Calculated properties

Calculations on Cs2BaCdAs2 (P-4m2) with DFT-LDA yield a calculated band gap of 0.00 eV.

Calculations on Ta2O5 (Pnma) (at the lattice parameters of V2O5) with r2SCAN meta-GGA yield a calculated band gap of 3.76 eV. Experimentally, unstrained Ta2O5 (phase not stated) has a band gap of 4.0 eV (approximate).